Computed values

1. In4Ga3AlAs8 [P-4m2], +3% [110] uniaxial strain, lateral dimensions fixed: MACE-MPA-0 (machine-learned potential) strain energy Es 5.523 meV per atom, axial stress under uniaxial loading (tensile positive) 2.189 GPa
2. Ca4ZnO5 [I4], (001) in-plane biaxial strain of +1.5%, no out-of-plane cell relaxation: DFT (PBEsol) strain energy Es 4.730 meV per atom, average in-plane normal stress (+ tensile, − compressive) 4.139 GPa